Simulation summary

## Nb2C (niobium carbide) (space group #60)
r²SCAN results
nearest neighbours (Nb–C): 2.18 Å

## SrCuZrS3 (strontium copper zirconium sulfide) (space group #63)
r²SCAN results
nearest neighbours (Cu–S): 2.30 Å
nearest neighbours (Zr–S): 2.64 Å
nearest neighbours (Sr–S): 3.00 Å